DFT results

YCrF6 in R-3, #148 by PET-OMat-S (machine-learned potential) -> lowest Γ-point phonon frequency excluding acoustic modes (imaginary reported as negative) 28.55 cm⁻¹
Cd4Zn2STe5 in P3m1, #156 by PET-OMat-S+D3(BJ) (machine-learned potential) -> lowest Γ-point phonon frequency excluding acoustic modes (imaginary reported as negative) 18.23 cm⁻¹
PbGe7 in P-4m2 by MACE-MPA-0 (machine-learned potential) -> lowest Γ-point phonon frequency excluding acoustic modes (imaginary reported as negative) 44.52 cm⁻¹
LaO2 in C2/m, #12 by r²SCAN -> lowest Γ-point phonon frequency excluding acoustic modes (imaginary reported as negative) 102.6 cm⁻¹, Tr(κL)/3 at 300 K 8.939 W m⁻¹ K⁻¹, average κL at 300 K (isotopically pure) 8.941 W m⁻¹ K⁻¹
CrIn4 in Im-3m by GAM -> lowest Γ-point phonon frequency excluding acoustic modes (imaginary reported as negative) 41.65 cm⁻¹
Fr4Na4Te3Se in I4mm, #107, under uniaxial strain of +1% in the [110] direction by GGA-PBEsol -> lowest Γ-point phonon frequency excluding acoustic modes (imaginary reported as negative) 27.73 cm⁻¹
LiYS2 in I4_1/amd, #141 by WC -> lowest Γ-point phonon frequency excluding acoustic modes (imaginary reported as negative) 106.4 cm⁻¹
zinc-blende CoN, -4.5% [110] uniaxial strain, lateral dimensions fixed by PET-OMAD-S (machine-learned potential) -> lowest Γ-point phonon frequency excluding acoustic modes (imaginary reported as negative) 663.7 cm⁻¹
HfTiC in Fmmm by PET-OMat-S (machine-learned potential) -> lowest Γ-point phonon frequency excluding acoustic modes (imaginary reported as negative) 58.69 cm⁻¹
SnC in P4_2/mnm, #136, under uniaxial strain of +0.5% in the [001] direction by GGA-PBEsol -> lowest Γ-point phonon frequency excluding acoustic modes (imaginary reported as negative) 45.76 cm⁻¹
SrLa2Ga3 in P4/mmm, #123 by PET-OMat-S (machine-learned potential) -> lowest Γ-point phonon frequency excluding acoustic modes (imaginary reported as negative) 54.67 cm⁻¹
WRu2Zn in Fm-3m, #225, under 2.5 GPa by r²SCAN -> lowest Γ-point phonon frequency excluding acoustic modes (imaginary reported as negative) 143.8 cm⁻¹
Au3TaSe4 in P-43m, #215 by r²SCAN -> lowest Γ-point phonon frequency excluding acoustic modes (imaginary reported as negative) 25.44 cm⁻¹
YAl2 in P6/mmm, #191, -1% (0001) biaxial strain by MACE-MPA-0 (machine-learned potential) -> lowest Γ-point phonon frequency excluding acoustic modes (imaginary reported as negative) 141.5 cm⁻¹
Al2GaB2P5 in Cm, #8, under uniaxial strain of +1.5% in the [010] direction by PET-OMAD-S (machine-learned potential) -> lowest Γ-point phonon frequency excluding acoustic modes (imaginary reported as negative) 99.92 cm⁻¹
SrRhGa in P4/nmm, +1.5% biaxial strain in the (001) plane, other dimensions held by HISS -> lowest Γ-point phonon frequency excluding acoustic modes (imaginary reported as negative) 90.40 cm⁻¹
Cu3SbTe4 in I-42m, #121 by GGA-PBEsol -> lowest Γ-point phonon frequency excluding acoustic modes (imaginary reported as negative) 49.16 cm⁻¹
TiTa2Ru in F-43m, at 9 GPa by GGA-PBEsol -> lowest Γ-point phonon frequency excluding acoustic modes (imaginary reported as negative) 179.0 cm⁻¹
HfPdNiAl in F-43m by GGA-PBEsol -> lowest Γ-point phonon frequency excluding acoustic modes (imaginary reported as negative) 92.32 cm⁻¹
W2IrPt in P4/mmm, #123 by GGA-PBEsol -> lowest Γ-point phonon frequency excluding acoustic modes (imaginary reported as negative) 99.76 cm⁻¹, phonon resistivity ρph perpendicular to c at T = 300 K 13.94 uOhm cm, ρph(300 K) along c 34.21 uOhm cm, λ 0.735, conduction-electron mean free path at 300 K 8.019 nm
PtIn2 in Fm-3m, #225, shear strain of +4.5% between the [110] and [001] directions by SevenNet-l3i5 (machine-learned potential) -> lowest Γ-point phonon frequency excluding acoustic modes (imaginary reported as negative) 107.7 cm⁻¹
ZnAl4As4S in R3m, #160, +2.4% (0001) biaxial strain by r²SCAN -> lowest Γ-point phonon frequency excluding acoustic modes (imaginary reported as negative) 54.09 cm⁻¹, orientationally averaged electronic relative permittivity εr,∞ 7.792, orientationally averaged refractive index in the long-wavelength limit 2.791
Rb2CaMgBi2 in P-4m2, #115 by r²SCAN -> lowest Γ-point phonon frequency excluding acoustic modes (imaginary reported as negative) 51.79 cm⁻¹
ScNi4Cu in F-43m, #216, under 2 GPa by HSE -> lowest Γ-point phonon frequency excluding acoustic modes (imaginary reported as negative) 122.0 cm⁻¹